At the HSE06 ΔSCF on r2SCAN+rVV10 geometries level, a Pt atom (bonded to 4 P) of gaseous tetrakis(trifluorophosphine)platinum (Pt(PF3)4) (isolated molecule) (remark: its lab check passed, but lacked some of these elements; less sure for a transition metal in a compound) shows a core-level Pt 4f7/2 binding-energy shift (relative to Pt bonded to 8 C in gaseous Pt(MeCp)Me3) of 1.48 eV.

At the DFT-r2SCAN level, beryllium-doped wurtzite ZnO (25% of cation sites) (zero external stress, random alloy modelled by one Zn36Be12O48 SQS) (remark: not checked against measurements; functionals disagree widely) shows a squared thickness-mode coupling factor k_t² of 4.4 %.

According to LAK on r2SCAN geometries, a Zn atom (bonded to 4 O; 3.33 Å from the defect) at an O vacancy holding one H (charge -1; as H on metal; the missing O was bonded to 3 In and 1 Ga; nearest metals Ga at 2.0 Å, In at 2.2 Å, In at 2.3 Å, In at 2.7 Å and In at 3.0 Å) in a-InGaZnO4 at a low density of 5.53 g/cm³ (remark: such values missed their lab check; a learned potential made the glass; metals trap two of the electrons, and in HSE06 such forms are almost never as stable as charge +1) has a C_Q(⁶⁷Zn) of 16.8 MHz.

At the binary-encounter-Bethe (BEB) theory on Hartree-Fock orbitals with an ωB97M-V threshold level, gaseous Rh(Me-amd)2 (name: bis(N,N'-dimethylacetamidinato)rhodium) (remark: not checked against measurements; Hartree-Fock's electronic state may differ from DFT's) shows a peak value of the total electron ionisation cross-section Q_ion of 34.3 Å² and an electron kinetic energy at the ionisation cross-section peak (E_peak) of 78 eV.

At the r2SCAN with HSE06 band edges level, O on N's site in alpha-Si3N4 [P31c] (on the 6c site with 3 Si neighbours at a mean 1.73 Å) (remark: this method missed its lab check on levels) shows a ZPL for capture of a valence-band hole (initial charge state -1) of 3.91 eV, a structural relaxation energy after a defect of charge -1 captures a hole of 1.37 eV, a mean phonon energy ħω for hole capture at q = -1 of 83 meV, a Huang–Rhys factor (lower bound) for hole capture in the -1 charge state of 16.5, a classical activation energy for non-radiative capture of a hole by the defect with charge -1 of 1.18 eV and an emission FWHM at room temperature for hole capture in charge state -1 of 0.82 eV.

According to LAK, L12 Cu3Au [Pm-3m] (r²SCAN geometry) has an average Fermi velocity of 11.1 ×10⁵ m/s.

According to ωB97X-D3(BJ), gaseous TiBr3⁺ (singlet, cation of: titanium tribromide) has a harmonic normal-mode frequency no. 1 of 6 counted from the lowest of 80 cm^-1, a harmonic normal-mode frequency no. 2 of 6 counted from the lowest of 86 cm^-1, a harmonic normal-mode frequency no. 3 of 6 counted from the lowest of 87 cm^-1, a harmonic normal-mode frequency no. 4 of 6 counted from the lowest of 331 cm^-1, a harmonic normal-mode frequency no. 5 of 6 counted from the lowest of 472 cm^-1 and a harmonic normal-mode frequency no. 6 of 6 counted from the lowest of 472 cm^-1.

At the r2SCAN + Landauer transport level, the bcc Mo(110) / about 10 Å of melt-quenched TaN / fcc Cu(111) junction (mean of 3 small samples, listed from the bottom up, matched at 11:14 surface cells, strained by up to 1.7%, each crystal's close-packed rows turned from the last one's by 4°) (remark: this method missed its lab check on sharp joins of pure metals; a learned potential made the glass) shows a resistance-area product of 4.06 fΩ m².

According to ωB97M-V//ωB97X-D3(BJ), gaseous Mo(OAc)3⁻ (quintet, anion of: tris(acetato)molybdenum) has an electronic energy of the triplet state with respect to the quintet state of 0.32 eV.

At the RPBE level, the Σ37 (610)[001] symmetric tilt grain boundary in CsCl-type IrAl (remark: not checked against measurements) shows a work of separation (W_sep) of 3.42 J/m².

At the r2SCAN+rVV10 level, the tetragonal (P42/nmc) phase of Hf0.5Zr0.5O2 doped with Fe on 6.25% of cation sites, with 1.56% of the O sites vacant for charge compensation (zero external stress, random alloy modelled by one Hf15Zr15Fe2O63 SQS) shows a Bader charge of Fe (average) of 1.84 e, a Bader charge of Hf (average) of 2.73 e, a Bader charge of Zr (average) of 2.70 e and a Bader charge of O (average) of -1.35 e.

At the DFT-PBEsol level, polar orthorhombic (Pca21) Hf0.5Zr0.5O2 with Sc on 6.25% of the cation sites and compensating vacancies on 1.56% of the O sites (clamped to the polar phase's (001) plane at +1% biaxial strain, in its own lowest orientation, one quasi-random Hf15Zr15Sc2O63 cell) (remark: not checked against measurements) shows a minimum pseudocubic lattice parameter of 5.008 Å, an intermediate pseudocubic lattice parameter of 5.084 Å and a longest edge of the pseudocubic cell of 5.285 Å.

According to r2SCAN+rVV10, tricarbonyl(trimethylenemethane)ruthenium adsorbed on a full inhibitor layer of pentanenitrile (bound by BuCN → C5H8N* + ½ H2; 2.5 per nm²) on clean Ru(0001) (cell footprint 1.57 nm²) has a shortest adsorbate–surface H–Ru distance (H of the adsorbate, Ru of the surface) of 3.04 Å, a height of the precursor Ru atom above the topmost heavy atom of the undisturbed layer of 2.7 Å and a total Bader charge of the adsorbed molecule of -0.03 e.

According to DFT-r2SCAN, C on O's site next to Mg on Hf's site in monoclinic HfO2 [P21/c] (charge +2, at a 3-fold site of O, C1 symmetry, local vibrational mode: the highest of 3, mainly a stretch of O-C) has a kinetic energy distribution (KED) fraction for the C atom in the defect of 0.60, a mode kinetic energy fraction on O at 1.31 Å from the defect's C of 0.33 and a mode kinetic energy fraction on O at 1.33 Å from the defect's C of 0.07.

At the r2SCAN+rVV10//rev-vdW-DF2 level, cyclo[C(CCH3)CHCHCHCH](ads) on CoSi2(111), Si-terminated (remark: the same calculation in rev-vdW-DF2 missed its lab check) shows a formation energy relative to CH4(g) and H2(g) of 8.11 eV.

According to optB88-vdW//r2SCAN+rVV10, TaCl5 adsorbed on a full inhibitor layer of aniline (bound by aniline → C6H6N* + ½ H2; 2.6 per nm²) on clean Mo(110) (cell footprint 1.54 nm²) (remark: not checked against measurements) has an adsorption energy for molecular (undissociated) adsorption, negative if favorable of -1.03 eV.

According to DLPNO-CCSD(T)/CBS//B3LYP-D4 plus ωB97M-V/SMD solvation with no outer waters and a literature proton hydration energy, the acid ionization of [WO(C4H4O6)(OH)2(H2O)] to [WO2(C4H4O6)(OH)]⁻ and H⁺ with loss of H2O in aqueous solution (ligand, in any protonation state: L-tartrate) (remark: the same calculation in ωB97M-V/SMD missed its lab check; the method's mean absolute error on like measurements is 4.4 log units) has an acid dissociation constant (pKa) at 25 °C of -3.0.

At the r2SCAN with semicore states level, an O atom (bonded to 2 In and 2 Zn at 1.96 to 2.15 Å) in amorphous phase of In-Ga-Zn-O with 1:1:2 cation stoichiometry (sample 6, generated by quenching, no defect introduced) (remark: such values missed their lab check; a learned potential made the glass) shows a ¹⁷O NMR quadrupolar coupling parameter C_Q of -1.40 MHz.

According to scalar-relativistic Hartree-Fock, a pair of neutral Ga and Tc atoms in vacuum (lowest-energy state found, zero impact parameter, as a function of c.m. collision energy) (remark: not checked against measurements) has a minimum internuclear distance at a collision energy of 1000 eV of 0.614 Å and a minimum internuclear distance at a collision energy of 3000 eV of 0.4404 Å.

According to B2GP-PLYP-D3(BJ)//ωB97X-D3(BJ), gaseous Mn(MeCp) (name: (methylcyclopentadienyl)manganese) has a vertical ionization energy of 6.81 eV.

According to scalar-relativistic Hartree-Fock, a pair of neutral Ir and Tl atoms in vacuum (lowest-energy electronic solution found, classical scattering integral over the repulsive part of the pair potential, energy as ECM) (remark: not checked against measurements) has a momentum transfer cross-section σmt at a collision energy of 100 eV of 6.10 Å², a momentum transfer cross-section σmt at a collision energy of 300 eV of 3.99 Å², a momentum transfer cross-section σmt at a collision energy of 1000 eV of 2.34 Å² and a momentum transfer cross-section σmt at a collision energy of 3000 eV of 1.36 Å².

According to r2SCAN+rVV10, the reaction Si-O + HCl → Si-Cl + H-O of one molecule with one Si-O bond in organosilicate glass (SiCOH) with CH3/Si = 1/3 (Si30C10O55H30 model) (at a typical Si–O–Si linkage of 144°, breaking bond 1.63 Å, target Si bonded to 3 O and 1 C, leaving O to 2 Si) (remark: the glass is a bond-switching model; the highest of 2 saddles) has a change in zero-point energy from the isolated gas molecule and empty glass to the transition state of 0.11 eV.

At the ωB97M-V/SMD//B3LYP-D4 level, the aqueous cleavage of the Si-Cl bond of Si(OSiH3)2(OH)-Cl (a cluster model of SiO2 with leftover Cl) by F⁻ (3 further explicit waters, etchant at 1 mol/L, an alternative to the lowest path found, direct path with no adduct) (remark: this method missed its lab check) shows an activation free energy at 25 °C (largest rise from the reactants or any earlier minimum) of 37.2 kJ mol⁻¹.

According to r2SCAN-D4//ωB97X-D3(BJ), gaseous CrS3 (name: chromium trisulfide) (remark: not checked against measurements; not a one-electron transition, so may not be a spectrum's first strong band) has a vertical electron affinity of 3.47 eV and an anion vertical detachment energy of 3.60 eV.